Computed values

formula & method & remark & result \\
\hline
P4/nmm CaHBr(001) on I-4 Cu2ZnSnS4(100) & r²SCAN+rVV10 & - & interfacial work of separation 0.187 J/m2 \\
P63/mmc Mg(0001) on I4/mmm ZrH2(112), fit 4 & r²SCAN+rVV10 & - & interfacial work of separation 1.46 J/m2; closest atomic contact across the interface 2.10 angstrom; contact potential difference Φ(film) − Φ(substrate) 0.723 eV \\
P-6m2 NbN(10-10)/Im-3 IrP$_3$(100) interface & r²SCAN+rVV10 & this method failed a lab check: work of separation & interfacial work of separation 1.25 J/m2 \\
P213 RuSi(100) on Pmc21 ScAlN2(010) [wurtzite (10-10)], fit 3 & r²SCAN+rVV10 & - & interfacial work of separation 2.18 J/m2; closest atomic contact across the interface 1.85 angstrom; interfacial dipole energy 2.28 eV \\
R-3 ZnSnF$_6$(01-12)/P2$_1$ HfZrO$_4$(10-2) [ferroelectric hafnia (210)] interface & r²SCAN+rVV10 & - & interfacial work of separation 1.08 J/m2; closest atomic contact across the interface 1.97 angstrom; interfacial dipole energy 1.76 eV \\
Cmcm VB(001)/Fm-3m TaN(100) interface & r²SCAN+rVV10 & - & interfacial work of separation 4.29 J/m2; closest atomic contact across the interface 2.03 angstrom; contact potential difference Φ(film) − Φ(substrate) 0.970 eV \\
Fm-3m TiN(100)/C2/c Bi$_2$Se$_3$O$_{10}$(11-1) interface & r²SCAN+rVV10 & this method failed a lab check: work of separation & interfacial work of separation 1.18 J/m2 \\
P-31m InSiTe$_3$(0001)/C222$_1$ Y$_3$TaO$_7$(110) interface & r²SCAN+rVV10 & - & interfacial work of separation 0.650 J/m2; closest atomic contact across the interface 1.62 angstrom; interfacial dipole energy 0.452 eV \\
Pnma Sb$_2$Se$_3$(100)/R-3m Ba$_3$Nb$_2$O$_8$(01-12) interface & r²SCAN+rVV10 & - & interfacial work of separation 0.422 J/m2; closest atomic contact across the interface 2.23 angstrom; interfacial dipole energy 1.00 eV \\
I-4 Ni$_3$P(110)/Fm-3m CoSi$_2$(110) interface & r²SCAN+rVV10 & - & interfacial work of separation 3.09 J/m2; closest atomic contact across the interface 2.16 angstrom; contact potential difference Φ(film) − Φ(substrate) -0.137 eV \\
C2/m MnPS$_3$(001)/Fd-3m ZnGa$_2$O$_4$(111) interface & r²SCAN+rVV10 & - & interfacial work of separation 0.691 J/m2; closest atomic contact across the interface 2.32 angstrom; interfacial dipole energy -1.02 eV \\
Cmcm CaAg(001)/C2/m TaAs$_2$(20-1) interface & r²SCAN+rVV10 & - & interfacial work of separation 2.04 J/m2; closest atomic contact across the interface 2.57 angstrom; contact potential difference Φ(film) − Φ(substrate) -2.03 eV \\
Cmcm ZrSi(010)/Fm-3m Au(100) interface, coincidence cell 2 & r²SCAN+rVV10 & - & interfacial work of separation 2.88 J/m2; closest atomic contact across the interface 2.42 angstrom; contact potential difference Φ(film) − Φ(substrate) -0.659 eV \\
P6$_3$/mmc NbSe$_2$(0001)/Pca2$_1$ ZrO$_2$(110) interface & r²SCAN+rVV10 & this method failed a lab check: work of separation & interfacial work of separation 0.548 J/m2 \\
Fm-3m SrTe(100)/P4$_2$/mnm TiO$_2$(100) interface & r²SCAN+rVV10 & - & interfacial work of separation 0.709 J/m2; closest atomic contact across the interface 2.45 angstrom; interfacial dipole energy -1.02 eV \\
P21/m MoTe2(001) on Fm-3m Ir2P(110) & r²SCAN+rVV10 & - & interfacial work of separation 1.11 J/m2; closest atomic contact across the interface 2.59 angstrom; contact potential difference Φ(film) − Φ(substrate) -0.525 eV \\
Fm-3m Al(100)/Pm-3m LaMg(100) interface & r²SCAN+rVV10 & - & interfacial work of separation 2.20 J/m2; closest atomic contact across the interface 3.26 angstrom; contact potential difference Φ(film) − Φ(substrate) 1.74 eV \\
Im-3m Na(100)/Fd-3m Fe$_3$O$_4$(100) interface & r²SCAN+rVV10 & - & interfacial work of separation 1.81 J/m2; closest atomic contact across the interface 2.22 angstrom; contact potential difference Φ(film) − Φ(substrate) -2.19 eV \\
Fm-3m TiN(100)/I4$_1$22 CdAs$_2$(110) interface & r²SCAN+rVV10 & this method failed a lab check: work of separation & interfacial work of separation 0.795 J/m2 \\
Fm-3m Co2MnSi(110) on Fm-3m Pt(110), fit 2 & r²SCAN+rVV10 & - & interfacial work of separation 4.47 J/m2; closest atomic contact across the interface 2.37 angstrom; contact potential difference Φ(film) − Φ(substrate) -0.660 eV \\
Pm-3m FeNi$_3$(100)/Cmc2$_1$ WP$_2$(010) interface & r²SCAN+rVV10 & - & interfacial work of separation 3.28 J/m2; closest atomic contact across the interface 2.15 angstrom; contact potential difference Φ(film) − Φ(substrate) -0.178 eV \\
F-43m InSb(110)/Pnma Sb$_2$Se$_3$(100) interface & r²SCAN+rVV10 & - & interfacial work of separation 0.236 J/m2; closest atomic contact across the interface 2.65 angstrom; interfacial dipole energy -0.0945 eV \\
Pmn2$_1$ Cu$_2$ZnSiS$_4$(010)/R-3m GeSb$_2$Te$_4$(0001) interface & r²SCAN+rVV10 & - & interfacial work of separation 0.283 J/m2; closest atomic contact across the interface 3.50 angstrom; interfacial dipole energy 0.0414 eV \\
F-43m CdSe(110)/Pm-3m CsPbCl$_3$(100) interface & r²SCAN+rVV10 & - & interfacial work of separation 0.365 J/m2; closest atomic contact across the interface 2.56 angstrom; interfacial dipole energy 0.990 eV \\
P6$_3$/mmc Zr(0001)/P6$_3$/mmc Mg(0001) interface & r²SCAN+rVV10 & - & interfacial work of separation 2.24 J/m2; closest atomic contact across the interface 2.96 angstrom; contact potential difference Φ(film) − Φ(substrate) 0.518 eV \\
Cmcm YGe$_3$(010)/Fm-3m Co(100) interface & r²SCAN+rVV10 & - & interfacial work of separation 3.60 J/m2; closest atomic contact across the interface 2.38 angstrom; contact potential difference Φ(film) − Φ(substrate) 0.396 eV \\
I4/mcm Hf$_2$Ge(101)/Im-3m Nb(100) interface, coincidence cell 3 & r²SCAN+rVV10 & - & interfacial work of separation 3.93 J/m2; closest atomic contact across the interface 2.53 angstrom; contact potential difference Φ(film) − Φ(substrate) -0.0146 eV \\
P4/mmm PdHg(110)/P6$_3$/mmc Ru(10-10) interface & r²SCAN+rVV10 & - & interfacial work of separation 3.00 J/m2; closest atomic contact across the interface 2.50 angstrom; contact potential difference Φ(film) − Φ(substrate) -0.385 eV \\
I4/mmm Ca$_4$Sb$_2$O(001)/Fm-3m MgO(100) interface & r²SCAN+rVV10 & - & interfacial work of separation 0.521 J/m2; closest atomic contact across the interface 2.37 angstrom; interfacial dipole energy 0.818 eV \\
P-4m2 Si3Ge(112) [diamond structure (110)] on P-4m2 AlGaAs2(112) [zincblende (110)] & r²SCAN+rVV10 & - & interfacial work of separation 2.35 J/m2; closest atomic contact across the interface 2.39 angstrom; interfacial dipole energy 0.279 eV \\
P213 CoSi(111) on P-31m Ta2N(0001) & r²SCAN+rVV10 & - & interfacial work of separation 5.21 J/m2; closest atomic contact across the interface 2.53 angstrom; contact potential difference Φ(film) − Φ(substrate) 0.229 eV \\
R-3m MgAl$_2$Se$_4$(0001)/Cmcm Ta$_3$N$_5$(001) interface & r²SCAN+rVV10 & - & interfacial work of separation 0.396 J/m2; closest atomic contact across the interface 3.00 angstrom; interfacial dipole energy -0.726 eV \\